{"formula": "orthorhombic Cs2ZnBr4", "sg": "Pnma", "case": "substitutional Cl on the Br site (site 3 of 3), 1 out of 16", "xc": "SevenNet-0 (machine-learned potential)", "energy of substitution [eV]": -0.32}
{"formula": "rock salt ZnO", "sg": "Fm-3m", "case": "substitutional Mg on the Zn site, 1 out of 16", "xc": "DFT-PBE", "energy of substitution [eV]": -2.91}
{"formula": "Ti3Al5", "sg": "Pmmm", "case": "Sn substituting for Al (site 1 of 4), 1 in 20", "xc": "DFT-PBEsol", "energy of substitution [eV]": 0.15}
{"formula": "tetragonal PtSe", "sg": "P42/mmc", "case": "substitutional Sb on the Se site, 1 out of 16", "xc": "PET-OMat-S (machine-learned potential)", "energy of substitution [eV]": 0.75}
{"formula": "tetragonal IrO2", "sg": "P42/mnm", "case": "substitutional F on the O site, 1 out of 16", "xc": "revPBE", "energy of substitution [eV]": 0.22}
{"formula": "PbSnSSe", "sg": "R3m", "case": "In substituting for Sn, 1 in 7", "xc": "DFT-PBEsol", "energy of substitution [eV]": 0.31}
{"formula": "orthorhombic Ge3Si3N8", "sg": "Imm2", "case": "substitutional B on the Si site (6-fold site), 1 out of 6", "xc": "PET-OMat-S+D3(BJ) (machine-learned potential)", "energy of substitution [eV]": 3.43}
{"formula": "WMo2S6", "sg": "Cm", "case": "Bi substituting for Mo (site 2 of 2), 1 in 6", "xc": "PBE+D3(BJ)", "energy of substitution [eV]": 5.88}
{"formula": "hexagonal TaSiC2", "sg": "P63mc", "case": "substitutional P on the C site (next to 4 Ta), 1 out of 24", "xc": "DFT-r2SCAN", "remark": "doubtful: it includes the strain energy of another functional's geometry", "energy of substitution [eV]": 0.87}
{"formula": "trigonal HfSiC2", "sg": "P3m1", "case": "substitutional P on the C site (next to 1 Si), 1 out of 16", "xc": "DFT-PBE", "energy of substitution [eV]": 1.75}
{"formula": "trigonal Pt3SSe5", "sg": "P3m1", "case": "substitutional In on the Pt site (site 2 of 3), 1 out of 12", "xc": "rev-vdW-DF2", "energy of substitution [eV]": -0.27}
{"formula": "Cu2CoSnS4", "sg": "I-42m", "case": "Cr substituting for Co, 1 in 4", "xc": "DFT-PBEsol", "energy of substitution [eV]": 0.09}
{"formula": "trigonal GaAlCO", "sg": "P3m1", "case": "substitutional Si on the Al site, 1 out of 9", "xc": "DFT (LDA)", "remark": "doubtful: it includes the strain energy of another functional's geometry", "energy of substitution [eV]": 1.74}
{"formula": "Be2Cu", "sg": "Fd-3m", "case": "Ni substituting for Cu, 1 in 8", "xc": "revPBE", "energy of substitution [eV]": -0.67}
{"formula": "NbCrAlC", "sg": "P63mc", "case": "Cl substituting for C, 1 in 8", "xc": "DFT-PBE", "remark": "doubtful: it includes the strain energy of another functional's geometry", "energy of substitution [eV]": 2.98}
{"formula": "monoclinic NaMnO2", "sg": "P2/c", "case": "substitutional Pb on the Na site, 1 out of 8", "xc": "r2SCAN+rVV10", "remark": "doubtful: it includes the strain energy of another functional's geometry", "energy of substitution [eV]": 3.53}
{"formula": "hexagonal YRu3B2", "sg": "P6/mmm", "case": "substitutional Ti on the Y site, 1 out of 6", "xc": "PET-OMat-S (machine-learned potential)", "energy of substitution [eV]": 0.62}
{"formula": "rhombohedral Mg2Zn5O7", "sg": "R3m", "case": "substitutional Al on the Zn site (site 5 of 5), 1 out of 15", "xc": "DFT-r2SCAN", "energy of substitution [eV]": -2.56}
{"formula": "orthorhombic Mg3ZnO4", "sg": "Pmm2", "case": "substitutional N on the O site (site 3 of 4), 1 out of 16", "xc": "SevenNet-0 (machine-learned potential)", "energy of substitution [eV]": 4.95}
{"formula": "GeSi2N4", "sg": "Cc", "case": "Se substituting for N (site 2 of 4), 1 in 16", "xc": "r2SCAN+D3(BJ)", "remark": "doubtful: it includes the strain energy of another functional's geometry", "energy of substitution [eV]": 5.89}
{"formula": "In2Ga3AlN6", "sg": "Cm", "case": "Ge substituting for In (site 2 of 2), 1 in 6", "xc": "BLYP", "remark": "doubtful: it includes the strain energy of another functional's geometry", "energy of substitution [eV]": 0.71}
{"formula": "cubic NiMg", "sg": "Pm-3m", "case": "substitutional Au on the Ni site, 1 out of 16", "xc": "RPBE", "remark": "doubtful: it includes the strain energy of another functional's geometry", "energy of substitution [eV]": -0.78}
{"formula": "cubic TaNbCo6", "sg": "Fm-3m", "case": "substitutional Zr on the Ta site, 1 out of 4", "xc": "DFT-r2SCAN", "energy of substitution [eV]": 0.36}
{"formula": "trigonal Ge5Si", "sg": "P3m1", "case": "substitutional As on the Si site (site 2 of 2), 1 out of 6", "xc": "SevenNet-0 (machine-learned potential)", "energy of substitution [eV]": 0.12}
{"formula": "monoclinic Ge3Si5", "sg": "Pm", "case": "substitutional Ga on the Si site (site 5 of 5), 1 out of 20", "xc": "DFT-PBE", "energy of substitution [eV]": 0.44}
{"formula": "trigonal MgSiN2", "sg": "P3m1", "case": "substitutional S on the N site (3-fold site), 1 out of 18", "xc": "PBE+D3", "remark": "doubtful: it includes the strain energy of another functional's geometry", "energy of substitution [eV]": 2.01}
{"formula": "MgZnSnGeO6", "sg": "R3", "case": "In substituting for Mg, 1 in 4", "xc": "PW91", "remark": "doubtful: it includes the strain energy of another functional's geometry", "energy of substitution [eV]": 3.97}
{"formula": "monoclinic SnHgSeTe", "sg": "Pm", "case": "substitutional In on the Hg site (next to 1 Se and 5 Te), -1.6% (100) epitaxial strain ({100} in tetragonal indexing), dopant fraction 1/8", "xc": "DFT (LDA)", "remark": "doubtful: it includes the strain energy of another functional's geometry", "energy of substitution [eV]": -0.66}
{"formula": "trigonal Sn2Ge5Si", "sg": "P3m1", "case": "substitutional P on the Sn site (next to 1 Ge and 3 Si), 1 out of 8", "xc": "PET-OMat-S (machine-learned potential)", "energy of substitution [eV]": 0.18}
{"formula": "tetragonal Ba2HfZrO6", "sg": "P4/mmm", "case": "substitutional Sc on the Hf site, 1 out of 4", "xc": "DFT-r2SCAN", "remark": "doubtful", "energy of substitution [eV]": 2.98}
{"formula": "monoclinic BaSrPd4As4", "sg": "C2/m", "case": "substitutional Zn on the As site (site 1 of 2), 1 out of 12", "xc": "DFT-PBE", "energy of substitution [eV]": 0.45}
{"formula": "cubic LiAg7", "sg": "Fm-3m", "case": "substitutional Au on the Ag site (next to 12 Ag), 1 out of 28", "xc": "PET-OMAD-S (machine-learned potential)", "energy of substitution [eV]": -0.15}